DFT results

When Tc5Ge2As2 in C2/m is calculated with GGA-PBEsol, the density is 9.27 g/cm³, the energy above competing phases is 45 meV/atom and the states at Fermi level is 0.57 per eV per atom.
We ran r²SCAN on Zr8S13Cl in R3 and found that its root-mean-square Fermi velocity is 2.57 10⁵ m/s, its plasma frequency along a is 1.59 eV, its plasma frequency along b is 1.59 eV and its plasma frequency along c is 1.91 eV.